Simulation summary

r²SCAN+U run on Ca3CoIrO6 (space group C2/c) finished: mean Bader effective charge QB of Ca = 1.59 e, mean Bader effective charge QB of Co = 1.31 e, mean Bader effective charge QB of Ir = 1.60 e, mean Bader effective charge QB of O = -1.28 e
DFT-r2SCAN run on Nb6CoSn2 (space group P-62m) finished: mean Bader effective charge QB of Nb = 0.62 e, mean Bader effective charge QB of Co = -1.49 e, mean Bader effective charge QB of Sn = -1.11 e
DFT-r2SCAN run on Zr2TiFe4As4 (space group Pm) finished: mean Bader effective charge QB of Zr = 1.49 e, mean Bader effective charge QB of Ti = 1.38 e, mean Bader effective charge QB of Fe = 0.14 e, mean Bader effective charge QB of As = -1.23 e
DFT-r2SCAN run on MgPd14Sn (space group P4/mmm) finished: mean Bader effective charge QB of Mg = 1.62 e, mean Bader effective charge QB of Pd = -0.18 e, mean Bader effective charge QB of Sn = 0.93 e
DFT-r2SCAN run on Nb3Mo5 (space group Im-3m) finished: mean Bader effective charge QB of Nb = 0.61 e, mean Bader effective charge QB of Mo = -0.37 e
DFT-r2SCAN run on La4Pd12In (space group Im-3m) finished: mean Bader effective charge QB of La = 1.57 e, mean Bader effective charge QB of Pd = -0.55 e, mean Bader effective charge QB of In = 0.34 e
DFT-r2SCAN run on Sr6PdAu3 (space group P2_1/m) finished: mean Bader effective charge QB of Sr = 1.19 e, mean Bader effective charge QB of Pd = -1.79 e, mean Bader effective charge QB of Au = -1.79 e
r²SCAN+U run on LuVF7 (space group P2_1/m) finished: mean Bader effective charge QB of Lu = 2.42 e, mean Bader effective charge QB of V = 2.47 e, mean Bader effective charge QB of F = -0.70 e
DFT-r2SCAN run on Zr3C2N (space group C2/c) finished: mean Bader effective charge QB of Zr = 2.03 e, mean Bader effective charge QB of C = -2.10 e, mean Bader effective charge QB of N = -1.89 e
DFT-r2SCAN run on Mn2Pt3Cu (space group Pmmm) finished: mean Bader effective charge QB of Mn = 0.99 e, mean Bader effective charge QB of Pt = -0.77 e, mean Bader effective charge QB of Cu = 0.32 e
DFT-r2SCAN run on W2FeRh9 (space group P4/mmm) finished: mean Bader effective charge QB of W = 1.14 e, mean Bader effective charge QB of Fe = 0.77 e, mean Bader effective charge QB of Rh = -0.34 e
DFT-r2SCAN run on CuMg9O10 (space group C2/m) finished: mean Bader effective charge QB of Cu = 1.15 e, mean Bader effective charge QB of Mg = 1.74 e, mean Bader effective charge QB of O = -1.68 e
DFT-r2SCAN run on Ni4Pt5 (space group C2/m) finished: mean Bader effective charge QB of Ni = 0.42 e, mean Bader effective charge QB of Pt = -0.33 e
DFT-r2SCAN run on Ba2PtZn3 (space group Fmmm) finished: mean Bader effective charge QB of Ba = 1.21 e, mean Bader effective charge QB of Pt = -1.38 e, mean Bader effective charge QB of Zn = -0.34 e
DFT-r2SCAN run on Y3Mg3Co (space group Fd-3m) finished: mean Bader effective charge QB of Y = 1.31 e, mean Bader effective charge QB of Mg = -0.48 e, mean Bader effective charge QB of Co = -2.49 e
DFT-r2SCAN run on BaNiAs2 (space group Fmm2) finished: mean Bader effective charge QB of Ba = 1.29 e, mean Bader effective charge QB of Ni = 0.05 e, mean Bader effective charge QB of As = -0.67 e
DFT-r2SCAN run on Zr3MnRu2 (space group P4/mmm) finished: mean Bader effective charge QB of Zr = 1.36 e, mean Bader effective charge QB of Mn = -0.89 e, mean Bader effective charge QB of Ru = -1.59 e
r²SCAN+rVV10 run on CuAu-ordered CuInTe2 (space group P-4m2) finished: mean Bader effective charge QB of Cu = 0.21 e, mean Bader effective charge QB of In = 0.80 e, mean Bader effective charge QB of Te = -0.51 e
r²SCAN+rVV10 run on SrAl2Te4 (space group P4/nbm) finished: mean Bader effective charge QB of Sr = 1.52 e, mean Bader effective charge QB of Al = 2.00 e, mean Bader effective charge QB of Te = -1.38 e
DFT-r2SCAN run on Ni2Bi3 (space group R-3c) finished: mean Bader effective charge QB of Ni = -0.22 e, mean Bader effective charge QB of Bi = 0.15 e
DFT-r2SCAN run on ZrTaAl4 (space group F-43m) finished: mean Bader effective charge QB of Zr = 1.14 e, mean Bader effective charge QB of Ta = -0.04 e, mean Bader effective charge QB of Al = -0.27 e
DFT-r2SCAN run on Ca2Pd4SnSb3 (space group P-4m2) finished: mean Bader effective charge QB of Ca = 1.46 e, mean Bader effective charge QB of Pd = -0.73 e, mean Bader effective charge QB of Sn = 0.31 e, mean Bader effective charge QB of Sb = -0.10 e
r²SCAN+rVV10 run on Cs5AuPoO2 (space group P4/mmm) finished: mean Bader effective charge QB of Cs = 0.76 e, mean Bader effective charge QB of Au = 0.06 e, mean Bader effective charge QB of Po = -1.39 e, mean Bader effective charge QB of O = -1.23 e
r²SCAN+rVV10 run on C4H17N8O4PS2 (space group P-1) finished: mean Bader effective charge QB of C = 1.32 e, mean Bader effective charge QB of H = 0.46 e, mean Bader effective charge QB of P = 3.66 e, mean Bader effective charge QB of O = -1.47 e, mean Bader effective charge QB of N = -1.34 e, mean Bader effective charge QB of S = -0.04 e
DFT-r2SCAN run on Pd2TiGe (space group I4/mmm) finished: mean Bader effective charge QB of Pd = -0.56 e, mean Bader effective charge QB of Ti = 1.48 e, mean Bader effective charge QB of Ge = -0.35 e
DFT-r2SCAN run on Ba3Sn13 (space group Amm2) finished: mean Bader effective charge QB of Ba = 1.23 e, mean Bader effective charge QB of Sn = -0.28 e
DFT-r2SCAN run on Na2YF6 (space group P-62m) finished: mean Bader effective charge QB of Na = 0.91 e, mean Bader effective charge QB of Y = 2.40 e, mean Bader effective charge QB of F = -0.70 e
DFT-r2SCAN run on BiRhO3 (space group Cmcm) finished: mean Bader effective charge QB of Bi = 1.92 e, mean Bader effective charge QB of Rh = 1.32 e, mean Bader effective charge QB of O = -1.08 e
r²SCAN+rVV10 run on Ti4GeTe8 (space group R3m) finished: mean Bader effective charge QB of Ti = 1.42 e, mean Bader effective charge QB of Ge = 0.39 e, mean Bader effective charge QB of Te = -0.76 e
r²SCAN+U run on Ti2O3 (space group C2/m) finished: mean Bader effective charge QB of Ti = 2.03 e, mean Bader effective charge QB of O = -1.35 e
DFT-r2SCAN run on Y5RuAg4 (space group P4/mmm) finished: mean Bader effective charge QB of Y = 1.57 e, mean Bader effective charge QB of Ru = -1.87 e, mean Bader effective charge QB of Ag = -1.50 e
DFT-r2SCAN run on MgRh3(SO4)6 (space group R3) finished: mean Bader effective charge QB of Mg = 1.80 e, mean Bader effective charge QB of Rh = 1.66 e, mean Bader effective charge QB of S = 4.09 e, mean Bader effective charge QB of O = -1.31 e